Q: What does optB88-vdW//rev-vdW-DF2 give for the cyclo-CCCHCH(O)CH adsorption structure on Ir(100) (remark: the same calculation in rev-vdW-DF2 missed its lab check)?
A: The formation energy referenced to gas-phase H2O, CH4 and H2 is 5.57 eV.

Q: What does DFT (r2SCAN) give for the Vac_O defect in hexagonal germanium oxide (total magnetization (μB): 1 for q = +1, 0 for q = 0, metastable minimum for q = 0) (remark: one charge is never the lowest (negative U))?
A: The mass-weighted lattice relaxation ΔQ between the +1 and 0 charge states is 4.09 amu^½ Å and the largest single-atom relaxation between charge states +1 and 0 is 0.39 Å.

Task: estimate the PBEsol on HSE06 geometries result for the (Li_Ga + Vac_O) complex in monoclinic gallia (charge +2, spin 1, on the Ga site with 4 O at a mean 1.84 Å and the O site with 3 Ga at a mean 1.91 Å, about Cs symmetry, nucleus: Ga with 4 O at 1.83 to 1.89 Å, 1.89 Å from the atom with the most spin, mean of 2 alike) (remark: the isotropic part lacks core polarization).
Answer: gallium-69 contact hyperfine constant -32.6 MHz and ⁶⁹Ga anisotropic hyperfine parameter b (A∥ = a + 2b) 0.70 MHz

Q: What does r2SCAN on HSE06 geometries give for F on O's site next to F on O's site in α-Al2O3 in R-3c (charge +1, spin 1/2, about C2 symmetry) (remark: this charge is never the stable one)?
A: The spin population summed over all Al atoms is 0.50 electrons, the spin population summed over all F atoms is 0.25 electrons and the spin population summed over all O atoms is 0.25 electrons.

Q: What does HSE06 on r2SCAN geometries give for a Zn atom (neighbours O at 1.87, 1.91, 2.07, 2.15 and 2.46 Å; nearest metal Ga at 2.72 Å; 2.26 Å from the defect) at interstitial H (charge +1; as a hydroxyl; nearest metals Zn at 2.3 Å, Zn at 2.3 Å, Zn at 2.5 Å, Zn at 2.6 Å and Zn at 2.6 Å) in amorphous gallium zinc oxide with an atomic Ga:Zn ratio of 1:5 (remark: such values missed their lab check; a learned potential made the glass)?
A: The electric quadrupole interaction constant C_Q(⁶⁷Zn) is -31.2 MHz and the ηQ is 0.55.

Q: What does hybrid DFT (HSE06) give for the Zr_Hf defect in polar orthorhombic hafnium dioxide in Pca21 (charge -1, spin 1/2, about C1 symmetry, nucleus: Hf with 7 O at 2.05 to 2.23 Å, 3.39 Å from the atom with the most spin) (remark: hardly checked against measurements for such a metal; the electron may be partly the host's own; the isotropic part lacks core polarization)?
A: The smallest-magnitude principal value of the ¹⁷⁷Hf hyperfine tensor is -3.32 MHz, the ¹⁷⁷Hf principal hyperfine coupling constant (middle by magnitude) is -5.43 MHz and the ¹⁷⁷Hf HFC principal value Aii (greatest in magnitude) is -6.16 MHz.

Q: What does optB88-vdW//rev-vdW-DF2 give for cleavage of Ti(CH3)Cl3* into Ti(CH3)Cl2* + Cl* on an Al3Ti(110) slab terminated by Al and pre-covered by 7.1 CH3 per nm² (cell cross-section 1.4 nm^2) (remark: the same calculation in rev-vdW-DF2 missed its lab check on clean surfaces' barriers; the layer has a lower arrangement that the search missed; the surface itself rearranges; the layer rearranges into a higher form than its reference, and a lower one may exist; the search may have missed a lower arrangement of the layer; the layer is metastable; a lower path may have been missed; only an estimate, as no saddle converged)?
A: The saddle-point energy with respect to the gaseous reactant is 1.22 eV.

Q: What does LDA on PBEsol geometries give for randomly placed Ru atoms on Cu sites in CuAl2 in I4/mcm (2.9 per 100 lattice sites, or 9% of the Cu sites)?
A: The g(EF), electronic density of states per atom at the Fermi level is 0.35 states/(eV atom).

Task: estimate the DFT (r2SCAN) result for an O atom (bonded to 2 Ga and 1 Zn; 3.08 Å from the defect) at an O vacancy with one H 2.5 Å away (charge -1; as H on metal; the missing O was bonded to 2 In and 2 Zn; the metals nearest to the vacant site are In at 1.7 Å, Zn at 1.8 Å, In at 2.1 Å, Zn at 2.3 Å and Ga at 3.4 Å) in amorphous InGaZnO4 of low density (5.24 g/cm³) (remark: not checked against measurements; a learned potential made the glass; it may ionize in a larger cell; metals trap two of the electrons, and in HSE06 such forms are almost never as stable as charge +1; without the cell's charged background, about 0.2 eV higher per unit of positive charge; with the core hole its sign may differ).
Answer: initial-state ΔBE(O 1s) vs. the O mean in the defect-free film -0.03 eV and initial-state O 1s core-level binding energy shift relative to the same atom in the defect-free structure -0.05 eV

Q: What does DFT (r2SCAN) give for the Ce_Zr defect in hafnium zirconate (HfZrO4) in P-1 (ordered alloy) (remark: this charge state isn't settled)?
A: The shortest Ce–O separation, defect charge +2 is 2.14 Å, the displacement of Ce from the lattice site in charge state +2 is 0.21 Å, the shortest Ce–O separation, defect charge +1 is 2.14 Å and the displacement of Ce from the lattice site in charge state +1 is 0.07 Å.

Task: estimate the r2SCAN on HSE06 geometries result for the (Mg_B + Vac_B) complex in boron nitride (BN) in F-43m (charge -1, spin 1/2, about C1 symmetry, nucleus: B with 4 N at 1.53 to 1.58 Å, 1.53 Å from the atom with the most spin) (remark: the ground state is unsure).
Answer: nuclear quadrupole coupling constant of ¹¹B -0.45 MHz and spin-up minus spin-down electron count in the atom's Voronoi cell -0.004 electrons

Task: estimate the detailed balance with unit sticking on optB88-vdW//rev-vdW-DF2 result for Al(C2H5)2(2,4-pentanedionate) on RuAl(110) with Al/Ru termination (acac: acetylacetonate) (remark: the same calculation in rev-vdW-DF2 missed its lab check on binding energies).
Answer: log10 of the desorption rate constant in s⁻¹ at 200 °C -4.6, log10 of the desorption rate constant in s⁻¹ at 300 °C -0.1 and log10 of the desorption rate constant in s⁻¹ at 400 °C 3.0

Task: estimate the DFT (LDA) result for a parallel bilayer of CdI2-type ZnBr2 in AbC BcA stacking (stacking order: bottom → top, anions: uppercase) (remark: not checked against measurements).
Answer: interlayer sliding energy measured from the AbC AbC registry 2.97 meV per unit cell, perpendicular distance between facing atomic planes of neighbouring layers 3.168 Å, interlayer shear frequency ωS in the rigid-layer model 13.0 cm-1 and LB mode frequency (rigid-layer approximation) 28.2 cm-1

Task: estimate the ωB97X-D3(BJ) result for gaseous Cr(CO)5(PF3)⁺ (doublet, cation of: pentacarbonyl(trifluorophosphine)chromium).
Answer: Cr–C distance (center to ligand) 1.984 Å, Cr–P separation 2.301 Å, smallest C–Cr–C bond angle 86 deg, widest C–Cr–C angle 179 deg, narrowest C–Cr–P angle 87 deg and largest angle subtended at Cr by C and P 178 deg

Q: What does PBE0-D3(BJ)//ωB97X-D3(BJ) give for the formation of In(SiHCl2)Cl2 from InCl3 and SiHCl via gas-phase insertion?
A: The enthalpy of reaction at 298 K is -229.7 kJ mol⁻¹.

Task: estimate the r2SCAN+rVV10//rev-vdW-DF2 result for MoO2Br2* dissociation to MoO2Br* + Br* on CO/Mo(321) with 7.2 CO species/nm² (cell cross-section 1.11 nm^2) (remark: the same calculation in rev-vdW-DF2 missed its lab check on clean surfaces' barriers; the layer rearranges into a higher form than its reference, and a lower one may exist; it may split as it lands; the saddle has no imaginary mode on a rigid slab).
Answer: ETS − EIS, with the adsorbed reactant as initial state 0.54 eV

Task: estimate the r2SCAN+rVV10//rev-vdW-DF2 result for the step BH3* → BH2* + H* on hfac-precovered Rh(111) (1.3 hfac/nm²) (1.57 nm² cell, hfac: hexafluoroacetylacetonate) (remark: the same calculation in rev-vdW-DF2 missed its lab check on clean surfaces' barriers; the slab's lower magnetic state isn't used; the clean surface's cell may differ in width).
Answer: change in transition-state energy from the clean surface, with both energies relative to the gas 0.03 eV

Q: What does r2SCAN ΔSCF give for the metal atom (of those within 4 Å) whose 1s level changes most at interstitial H (charge +1) in amorphous In-Ga-Zn-O (In:Ga:Zn = 5:1:6) (remark: not checked against measurements; a learned potential made the glass; without the cell's charged background, about 0.2 eV higher per unit of positive charge; some sites include a lasting rearrangement of the glass)?
A: The In 3d core-level shift (CLS) averaged over 13 In sites and referenced to the mean In binding energy in the defect-free film is 0.37 eV, the lowest In 3d chemical shift from the mean indium binding energy in the defect-free film (13 sites where the atom is indium) is -0.06 eV and the In 3d BE shift vs. the defect-free film's In mean (highest of 13 sites occupied by In) is 0.94 eV.

Task: estimate the PBEsol on HSE06 geometries result for the Cl_O defect in cubic yttrium(III) oxide in Ia-3 (charge 0, spin 1/2, about C1 symmetry, nucleus: Y with 6 O at 2.24 to 2.38 Å, 3.65 Å from the atom with the most spin).
Answer: spin-up minus spin-down electron count in the atom's Voronoi cell 0.106 electrons

Task: estimate the HSE06+D3(BJ) result for S replacing O near the interface of amorphous Al2O3 on a single MoS2 layer (6.6 Å from interface 1 in a-Al2O3, coordinated by 3 Al) (remark: one site in one model).
Answer: integrated spin density in charge state 0 0.00 Bohr magnetons, d(S–Al), shortest bond of the S atom, q = 0 2.177 Å and IAO atomic charge of S for the defect in charge state 0 -0.35 e

Q: What does r2SCAN+rVV10//rev-vdW-DF2 give for the reaction Ru(acac)2(CO)2* → Ru(acac)2(CO)* + CO* on Ru(0001) predosed with 12.6 Si per nm² (1.59 nm² cell, acac: acetylacetonate) (remark: the same calculation in rev-vdW-DF2 missed its lab check on clean surfaces' barriers; the surface itself rearranges; an adsorbed state may be short-lived; the layer has a lower arrangement that the search missed; the search may have missed a lower arrangement of the layer; DFT didn't follow the whole path)?
A: The ETS − EIS, with the adsorbed reactant as initial state is 1.11 eV.

Task: estimate the RPBE on r2SCAN geometries result for an extra Y atom in amorphous TaC (relaxed from the largest voids, mean over sites) (remark: not checked against measurements; a learned potential made the glass; an estimate, as the glass settled further at some sites; the glass settled further at some sites).
Answer: solution energy with respect to elemental bulk Y -0.95 eV

Q: What does PBEsol on r2SCAN geometries give for vacancy-mediated rhodium diffusion in niobium(IV) carbide (NbC) in Fm-3m (substitutional on the Nb site, paired with V_Nb) (remark: not checked against measurements; the ideal crystal is unstable in this method; activation energies built on it missed their lab check)?
A: The migration barrier in all three dimensions is 4.58 eV and the energy of the highest solute–vacancy exchange transition state above the lowest-energy solute–vacancy pair is 2.30 eV.

Q: What does r2SCAN+rVV10 give for the reaction O-Ta(NMe2)3(OH)* + H2O → O-Ta(NMe2)2(OH)2* + HNMe2 (co-reactant's ligand exchange; following O-H* + Ta(NMe2)5 → O-Ta(NMe2)4* + HNMe2 and then O-Ta(NMe2)4* + H2O → O-Ta(NMe2)3(OH)* + HNMe2; the grafted Ta is bonded to one O of the surface) on SiO2(101) (α-cristobalite, 4.9 single silanols/nm²) (slab area 1.63 nm² per cell) (remark: charges from the smooth valence density)?
A: The Bader charge on the reacting Ta atom in the transition state is 2.78 e and the Bader charge on the reacting N atom in the transition state is -1.26 e.